First-principles data

Task: estimate the WC result for hexagonal WN (P63/mmc, no. 194).
Answer: DOS near EF (about ±0.2 eV) 0.390 states/eV per atom and mean Fermi velocity ⟨vF⟩ 8.207 10⁵ m/s

Q: What does r2SCAN meta-GGA give for SrGaAl2As (P3m1)?
A: The DOS near EF (about ±0.2 eV) is 0.192 states/eV per atom.

Task: estimate the LAK result for orthorhombic TaWTi2Si4 (Pmm2, no. 25).
Answer: DOS near EF (about ±0.2 eV) 0.379 states/eV per atom

Q: What does DFT (PBEsol) give for a sheet of Sb4S3SeTe2?
A: The theoretical Eg is 0.6 eV.

Q: What does MACE-MPA-0 (machine-learned potential) give for monoclinic In3Li5O4 (Cm, no. 8)?
A: The V/N is 15 Å³/atom.

Q: What does revPBE give for FeNiTi2O6 (R3)?
A: The total magnetic moment per atom is 0.6 μB per atom.

Task: estimate the DFT (PBE) result for monoclinic K4P3Cl3 (Cm, no. 8).
Answer: theoretical minimum direct band gap 1.943 eV

Q: What does revPBE+D3(BJ) give for PbGe3 (P3m1) (on the lattice of SnGe3)?
A: The DOS near EF (about ±0.2 eV) is 0.145 states/eV per atom.

Q: What does DFT (PBE) give for monoclinic Sr2HfTaO6 (C2/m, no. 12)?
A: The V/N is 14 Å³/atom.

Task: estimate the DFT (PBE) result for cubic Rb2KInF6 (+3.6% biaxial strain in (001), no Poisson relaxation).
Answer: electron effective mass m* 0.57 m_0

Task: estimate the rev-vdW-DF2 result for SnSiS2Se2 (P2/m) (on the lattice of SnGeS2Se2) (remark: without LO-TO splitting).
Answer: highest phonon wavenumber at q = 0 (without LO–TO splitting) 397 cm-1

Task: estimate the WC result for rock-salt ScS (Fm-3m) (+2% biaxial strain in the (001) plane, other dimensions held).
Answer: DOS near EF (about ±0.2 eV) 0.537 states/eV per atom, mean Fermi velocity ⟨vF⟩ 7.144 10⁵ m/s, strain energy 12.26 meV per atom and mean in-plane stress (negative in compression) 5.241 GPa

Task: estimate the DFT-LDA result for trigonal Pb2MgS3 (P-3m1, no. 164).
Answer: formation enthalpy -1.0 eV atom⁻¹

Task: estimate the DFT (PBE) result for orthorhombic ordered HfSn0.5Si0.25Ge0.25O4 (Pmmm, no. 47) (uniaxial [010] strain of -1%).
Answer: theoretical Eg 1.9 eV

Q: What does GW (G0W0 from PBE) give for RbAu3Se2 (P-3m1) (+1.5% uniaxial strain along [0001], other dimensions held)?
A: The theoretical Eg is 2.4 eV.

Task: estimate the LDA (VWN) result for GaSn (I-4m2).
Answer: DOS near EF (about ±0.2 eV) 0.541 states/eV per atom and mean Fermi velocity ⟨vF⟩ 10.79 10⁵ m/s